PBE predicts that Ag5 Ga3 Mg1 (R3̄c, No. 167) has a bulk modulus K of 73 GPa.
r²SCAN+rVV10 predicts that Ag2 Br3 K1 (P4̄m2, No. 115) has a V/N of 29.4 Å³ per atom.
a fit to the RPA's screening (on r²SCAN's bands) gives Ac1 Ag2 B1 S4 (I4̄2m, No. 121) a range-separation parameter μ of 1.34 Å⁻¹.
r²SCAN predicts that C4 Mo3 Re2 (R3m, No. 160) has a shear modulus of elasticity of 250 GPa and a modulus of elasticity of 615 GPa.
r²SCAN gives Cd1 Hf1 (Pm3̄m, No. 221) a theoretical bandgap of 0.00 eV.
r²SCAN predicts that LiOH·H₂O (Amm2, No. 38) has a ΔHf of -1.21 eV atom⁻¹. Experimentally, LiOH(H2O) (C2/m) has a formation enthalpy of -790.5 kJ/mol (298 K).
HSE06 predicts that RbHSO₄·H₂O (P1, No. 1) has a theoretical bandgap of 7.03 eV.
r²SCAN predicts that B2 La1 Li1 O5 (C222₁, No. 20) has a net magnetization of 0.00 μ_B/atom.
r²SCAN gives delta-LiV2O5 (Cmcm) a maximum local magnetic moment of 0.35 μB, a magnetisation μ0M of 0.00 T and an energy change from FM to the most stable non-FM ordering of -12 meV per magnetic atom.
r²SCAN+rVV10 gives thallium trichloride (C2/m, No. 12) a density of 4.66 g/cm3, a formation energy with respect to competing phases of -95 meV per atom and an atomisation energy per atom of 2.51 eV atom⁻¹. In the lab, it shows a density of 4.7 g/cm³ (monoclinic) and a cohesive energy of 209 kcal/mol, or 2.27 eV per atom (298 K).
r²SCAN+rVV10 predicts that Gd2O2(CN2) (P-3m1) has a density of 6.37 g/cm3, a formation energy with respect to competing phases of -67 meV per atom and an atomisation energy per atom of 6.87 eV atom⁻¹.
r²SCAN+rVV10 gives TbH2Br (R-3m) (remark: 4f moments left out) a net magnetization of 0.00 μ_B/atom.